isolated slab with 8 metal-atom layers built from bulk P42/nmc HfO2 in the (100) orientation, indices referred to a 3.6 × 3.6 × 5.2 Å cell, 1 O adsorbed as peroxide per 37 Å² surface cell on each side | one-shot HSE06 on r2SCAN+rVV10 orbitals and geometries (remark: not checked against measurements; it may have no barrier to the lower form; only metastable) | surface energy (mean of both faces, relative to the crystal and free O2 at 0 K): 1.68 J/m² | energy relative to the bulk monoclinic (P21/c) phase and free O2 at 0 K: 638.4 meV per cation
nonpolar o-phase (Pbcn) ZrO2 (011) film with 5 layers of metal ions and vacuum on both sides, pristine surface, indexed using lattice parameters 5.0, 5.6 and 5.2 Å | r2SCAN on r2SCAN+rVV10 geometries (remark: not checked against measurements; the Pbcn crystal isn't quite a minimum; it may have no barrier to the lower form; only metastable) | surface energy (mean of both faces): 1.72 J/m² | energy relative to the bulk monoclinic (P21/c) phase: 949.7 meV per cation | magnitude of the difference between its faces' vacuum levels: 0.00 eV
a free-standing (112) film of 8 cation layers cut from tetragonal (P42/nmc) Hf0.5Zr0.5O2, indexed on a 3.6 × 3.6 × 5.2 Å cell, Hf and Zr in alternate planes, with 3 HCl taken up on each face per 37 Å² cell | PBEsol on r2SCAN+rVV10 geometries (remark: not checked against measurements; it may have no barrier to the lower form; only metastable) | surface energy (mean of both faces, relative to the crystal and free HCl at 0 K): -0.29 J/m² | energy relative to the bulk monoclinic (P21/c) phase and free HCl at 0 K: 22.8 meV per cation